Q: What does rev-vdW-DF2 give for Al(CH$_3$O)I* → AlI* + CH$_3$O* on D0₂₃ ZrAl$_3$(110) (Al-terminated)?
A: The Al-O separation at the saddle point for the dissociating bond is 2.04 angstrom, the imaginary frequency of the transition state (magnitude, rigid slab) is 49 cm-1, the q$_{Bader}$(ads) at the TS is -0.96 e and the zero-point energy contribution to the forward activation barrier is -0.02 eV.

Q: What does a mean-field microkinetic model on r2SCAN+rVV10//rev-vdW-DF2 (worse than guessing on published processes) give for thermal ALD of ZrSi2 on Si-terminated ZrSi2(021) (axes c < a < b) from ZrCp2Cl2, then Si3H8 (doses: 10 Pa for 2 s then 100 Pa for 10 s, with 5 s purges) (remark: this model missed its lab check; the model has no sink for the precursor's carbon, so any that stays limits growth; no growth of ZrSi2, with solid SiC favoured; that may be false, as this functional puts deposition too far uphill)?
A: The net growth per cycle (GPC) of Si at 100 °C is 0.00 atoms/nm², the net growth per cycle (GPC) of Zr at 100 °C is 0.00 atoms/nm², the net growth per cycle (GPC) of Si at 200 °C is 0.00 atoms/nm², the net growth per cycle (GPC) of Zr at 200 °C is 0.00 atoms/nm², the net growth per cycle (GPC) of Si at 300 °C is 0.00 atoms/nm² and the net growth per cycle (GPC) of Zr at 300 °C is 0.00 atoms/nm².

Task: estimate the LAK on r2SCAN geometries result for an In atom (bonded to 5 O; to 6 O without the defect; 2.58 Å from the defect) at an O vacancy (charge 0; the missing O was bonded to 3 In and 1 Zn; nearest metals In at 1.7 Å, Zn at 1.9 Å, In at 2.5 Å, In at 2.6 Å and In at 3.2 Å) in amorphous In-Ga-Zn-O (In:Ga:Zn = 2:1:3) (remark: such values missed their lab check, which had only other elements; a learned potential made the glass; includes a lasting rearrangement of the glass).
Answer: ¹¹⁵In quadrupole coupling C_Q (eQV_zz/h) -170 MHz

Q: What does r2SCAN-D4/SMD//B3LYP-D4 give for the aqueous oxidation of the Si-Ge bond of SiH3-GeH3 (a cluster model of SiGe) by H2O2 with F⁻ (3 further explicit waters, etchant at 1 mol/L, its parts already together, multistep oxidation) (remark: this method missed its lab check; ωB97M-V's barriers for Ge and SiGe are far above those from measured etch rates)?
A: The ΔG‡ at 25 °C (maximum rise in G from the reactants or any prior minimum) is 64.9 kJ mol⁻¹ and the lg(k/s⁻¹) per bond from Eyring theory at 25 °C and c(preassociated etchant) = 1 mol/L is 1.4.

Task: estimate the r²SCAN result for dissolved Pd in RhSi in Pnma (rich limits set by the pure elements or spontaneous vacancies, ignoring other compounds) (remark: not checked against measurements).
Answer: equilibrium activation energy for diffusion by the interstitial mechanism, relative to its most stable site (Rh-rich limit) 2.96 eV and equilibrium activation energy for diffusion by the interstitial mechanism, relative to its most stable site (Si-rich limit) 4.65 eV

Task: estimate the RPBE//r2SCAN+rVV10 result for the ligand transfer F* + HBr → Br* + HF, which hands Br to a top Si atom (originally bonded to 3 O and 1 F) on amorphous SiO$_2$ with 4.1 F/nm² (simulation cell with a 1.45 nm² cross-section parallel to the surface) (remark: r2SCAN+rVV10 missed its lab check on barriers; one patch of a glass that a learned potential made; the surface is metastable, as it has a lower form).
Answer: activation energy from the adsorbed state 1.64 eV, TS energy relative to separated reactants 1.88 eV, reverse barrier height referenced to the adsorbed products 1.26 eV and overall activation barrier including product desorption (maximum energy increase from any state to a subsequent one) 1.88 eV

Task: estimate the HSE06 ΔSCF on r2SCAN geometries result for a complex of N incorporated on the O sublattice and Zr incorporated on the La sublattice in hexagonal La$_2$O$_3$ in P$\bar{3}$m1, No. 164 (charge 0, on the O site with 4 La at 2.37 to 2.45 Å, atom: O with 1 Zr at 2.05 Å and 3 La at 2.46 to 2.61 Å, 2.0 Å from the defect) (remark: such values missed their lab check).
Answer: O 1s XPS chemical shift vs. the equivalent site in the defect-free crystal 0.47 eV and O 1s core-level shift with respect to the site-averaged pristine bulk value 0.60 eV

Task: estimate the PBE0-D3(BJ)/SMD//B3LYP-D4 result for the Hf-N bond-breaking reaction in wet etching of an oxidized hafnium nitride surface (modeled as the cluster HfF$_3$-NHHf(OH)$_3$) by aqueous HF (3 additional explicit waters, etchant concentration 1 mol/L, via initial coordination of the entering group to the metal) (remark: this method missed its lab check; the change with temperature is unreliable; the metal has fewer neighbors than in many solids, so may react far more easily than its film; the metal may hold too few waters; ωB97M-V's barriers on metals are below measured ones; forms with a further bridge, which can be much lower, were left out).
Answer: log10(k$_{Eyring}$/s⁻¹) per bond at 80 °C with 1 mol/L etchant 3.4